DFT results

We ran the study of adsorption in HSE06+D4 (starting from r²SCAN's structures) on the As4Hf3NbSi4 (001) surface [C2/m] and found that its energy change on hydrogen adsorption using the HSE06 hybrid functional with Grimme's D4 dispersion is -0.45 eV, its HSE06-D4 adsorption energy of OH is 0.12 eV and its difference in adsorption energies (H minus OH) at the HSE06-D4 level is -0.57 eV.
When the C3TaTi2 (130) surface [Immm] is calculated with the study of adsorption in HSE06+D4 (starting from r²SCAN's structures), the energy change on hydrogen adsorption using the HSE06 hybrid functional with Grimme's D4 dispersion is -0.25 eV.
We ran the study of adsorption in HSE06+D4 (starting from r²SCAN+D4's structures) on the Ba3Se5V (100) surface [I4/mcm] (slab: large) and found that its energy change on hydrogen adsorption using the HSE06 hybrid functional with Grimme's D4 dispersion is -0.29 eV.
We ran the study of adsorption in HSE06+D4 (starting from r²SCAN's structures) on the C2K2Pt (10-10) surface [P-3m1] (slab: large) and found that its energy change on hydrogen adsorption using the HSE06 hybrid functional with Grimme's D4 dispersion is 0.52 eV.
When the IrRh2S4 (20-1) surface [C2/m] is calculated with the study of adsorption in HSE06+D4 (starting from r²SCAN+rVV10's structures), the energy change on hydrogen adsorption using the HSE06 hybrid functional with Grimme's D4 dispersion is 0.07 eV, the energy change on sulfur adsorption using the HSE06 hybrid functional with Grimme's D4 dispersion is 0.59 eV and the E_ads(H) − E_ads(S) (HSE06+D4) is -0.51 eV.
When the (001) surface of ZrAgIn [Pnma] is calculated with the study of adsorption in HSE06+D4 (starting from r²SCAN's structures), the energy change on hydrogen adsorption using the HSE06 hybrid functional with Grimme's D4 dispersion is -0.36 eV, the HSE06-D4 adsorption energy of OH is -0.12 eV and the difference in adsorption energies (H minus OH) at the HSE06-D4 level is -0.24 eV.
When the (001) surface of GaVF5 [C2/c] (slab: large) is calculated with the study of adsorption in HSE06+D4 (starting from r²SCAN's structures), the energy change on hydrogen adsorption using the HSE06 hybrid functional with Grimme's D4 dispersion is 0.48 eV.
We ran the study of adsorption in HSE06+D4 (starting from r²SCAN's structures) on the (0001) surface of IrCu [P-3m1] (remark: on one of two sides that nearly tie) and found that its energy change on hydrogen adsorption using the HSE06 hybrid functional with Grimme's D4 dispersion is -0.28 eV, its HSE06-D4 adsorption energy of CO is -0.89 eV and its difference in adsorption energies (H minus CO) at the HSE06-D4 level is 0.60 eV.
When the (102) surface of CdIn2GeP4 [I-42m] (slab: large) is calculated with the study of adsorption in HSE06+D4 (starting from r²SCAN+rVV10's structures), the energy change on hydrogen adsorption using the HSE06 hybrid functional with Grimme's D4 dispersion is -0.31 eV.
We ran the study of adsorption in HSE06+D4 (starting from r²SCAN's structures) on the (10-10) surface of 2H-SiC [P63mc] and found that its energy change on hydrogen adsorption using the HSE06 hybrid functional with Grimme's D4 dispersion is -1.01 eV.
When the In2P4SiZn (102) surface [I-42m] (slab: large) is calculated with the study of adsorption in HSE06+D4 (starting from r²SCAN+rVV10's structures), the energy change on hydrogen adsorption using the HSE06 hybrid functional with Grimme's D4 dispersion is -0.22 eV.
We ran the study of adsorption in HSE06+D4 (starting from r²SCAN's structures) on the Al7Ti3 (001) surface [C2/m] and found that its energy change on hydrogen adsorption using the HSE06 hybrid functional with Grimme's D4 dispersion is -0.39 eV, its energy change on nitrogen adsorption using the HSE06 hybrid functional with Grimme's D4 dispersion is -1.39 eV and its E_ads(H) − E_ads(N) (HSE06+D4) is 1.00 eV.
We ran the study of adsorption in HSE06+D4 (starting from r²SCAN's structures) on the (0001) surface of YAu3Zn2 [P63/mmc] and found that its energy change on hydrogen adsorption using the HSE06 hybrid functional with Grimme's D4 dispersion is 0.15 eV, its HSE06-D4 adsorption energy of CO is -0.53 eV and its difference in adsorption energies (H minus CO) at the HSE06-D4 level is 0.68 eV.
When the C2Nb2SnTa (0001) surface [P63/mmc] is calculated with the study of adsorption in HSE06+D4 (starting from r²SCAN's structures), the energy change on hydrogen adsorption using the HSE06 hybrid functional with Grimme's D4 dispersion is -1.48 eV.
When the GaLiMg2N4Sr2 (101) surface [P21/m] (slab: large) is calculated with the study of adsorption in HSE06+D4 (starting from r²SCAN's structures) (remark: at this coverage), the energy change on hydrogen adsorption using the HSE06 hybrid functional with Grimme's D4 dispersion is -0.90 eV.
When the C2NiSc (100) surface [Amm2] is calculated with the study of adsorption in HSE06+D4 (starting from r²SCAN's structures), the energy change on hydrogen adsorption using the HSE06 hybrid functional with Grimme's D4 dispersion is -1.03 eV, the HSE06-D4 adsorption energy of CO is -2.03 eV and the difference in adsorption energies (H minus CO) at the HSE06-D4 level is 1.00 eV.
We ran the study of adsorption in HSE06+D4 (starting from r²SCAN+rVV10's structures) on the CoRb2Se2 (010) surface [Ibam] and found that its energy change on hydrogen adsorption using the HSE06 hybrid functional with Grimme's D4 dispersion is 1.32 eV.
When the (110) surface of MgGa2SiP4 [Pmn21] is calculated with the study of adsorption in HSE06+D4 (starting from r²SCAN's structures), the energy change on hydrogen adsorption using the HSE06 hybrid functional with Grimme's D4 dispersion is 0.58 eV.
When the (010) surface of La2NiHfO6 [P21/c] is calculated with the study of adsorption in HSE06+D4 (starting from r²SCAN's structures), the energy change on hydrogen adsorption using the HSE06 hybrid functional with Grimme's D4 dispersion is -0.10 eV.
We ran the study of adsorption in HSE06+D4 (starting from r²SCAN's structures) on the C3Cu2Sc2Ti2 (0001) surface [P-3m1] and found that its energy change on hydrogen adsorption using the HSE06 hybrid functional with Grimme's D4 dispersion is -0.23 eV.
We ran the study of adsorption in HSE06+D4 (starting from r²SCAN's structures) on the (100) surface of YGaN2 [Pna21] (slab: large) and found that its energy change on hydrogen adsorption using the HSE06 hybrid functional with Grimme's D4 dispersion is -0.56 eV.
When the Au6Ta8W7 (001) surface [I4/mmm] is calculated with the study of adsorption in HSE06+D4 (starting from r²SCAN's structures) (remark: on one of two sides that nearly tie), the energy change on hydrogen adsorption using the HSE06 hybrid functional with Grimme's D4 dispersion is -0.27 eV.
We ran the study of adsorption in HSE06+D4 (starting from r²SCAN's structures) on the AlSi3Ti2 (001) surface [Amm2] (remark: on one of two sides that nearly tie) and found that its energy change on hydrogen adsorption using the HSE06 hybrid functional with Grimme's D4 dispersion is 0.16 eV, its energy change on nitrogen adsorption using the HSE06 hybrid functional with Grimme's D4 dispersion is -0.81 eV and its E_ads(H) − E_ads(N) (HSE06+D4) is 0.98 eV.
When the Mg2N5Nb3 (103) surface [C2/m] is calculated with the study of adsorption in HSE06+D4 (starting from r²SCAN's structures), the energy change on hydrogen adsorption using the HSE06 hybrid functional with Grimme's D4 dispersion is -0.50 eV, the energy change on chlorine adsorption using the HSE06 hybrid functional with Grimme's D4 dispersion is -2.09 eV and the E_ads(H) − E_ads(Cl) (HSE06+D4) is 1.60 eV.
We ran the study of adsorption in HSE06+D4 (starting from r²SCAN's structures) on the (001) surface of Zr4PdCuGe4P2S2 [P-4m2] and found that its energy change on hydrogen adsorption using the HSE06 hybrid functional with Grimme's D4 dispersion is 0.87 eV, its HSE06-D4 adsorption energy of CO is -0.60 eV and its difference in adsorption energies (H minus CO) at the HSE06-D4 level is 1.47 eV.
When the KPtS4V (001) surface [P42/mnm] (slab: large) is calculated with the study of adsorption in HSE06+D4 (starting from r²SCAN+rVV10's structures), the energy change on hydrogen adsorption using the HSE06 hybrid functional with Grimme's D4 dispersion is 0.25 eV.
When the (001) surface of Mo4PdAuN2 [P2/m] is calculated with the study of adsorption in HSE06+D4 (starting from r²SCAN's structures), the energy change on hydrogen adsorption using the HSE06 hybrid functional with Grimme's D4 dispersion is -0.37 eV.
When the AgNbO4 (11-1) surface [P-1] is calculated with the study of adsorption in HSE06+D4 (starting from r²SCAN's structures), the energy change on hydrogen adsorption using the HSE06 hybrid functional with Grimme's D4 dispersion is -2.38 eV.
When the Al2C2Ca (01-11) surface [P-3m1] (slab: large) is calculated with the study of adsorption in HSE06+D4 (starting from r²SCAN's structures), the energy change on hydrogen adsorption using the HSE06 hybrid functional with Grimme's D4 dispersion is -0.10 eV.
When the CuNdO3 (100) surface [Pnma] is calculated with the study of adsorption in HSE06+D4 (starting from r²SCAN's structures), the energy change on hydrogen adsorption using the HSE06 hybrid functional with Grimme's D4 dispersion is -2.62 eV.
We ran the study of adsorption in HSE06+D4 (starting from r²SCAN's structures) on the C3Hf4N (01-18) surface [R-3m] and found that its energy change on hydrogen adsorption using the HSE06 hybrid functional with Grimme's D4 dispersion is -0.42 eV.
When the As3Cs6In (10-1) surface [P21/m] is calculated with the study of adsorption in HSE06+D4 (starting from r²SCAN+rVV10's structures) (remark: at this coverage), the energy change on hydrogen adsorption using the HSE06 hybrid functional with Grimme's D4 dispersion is 0.02 eV.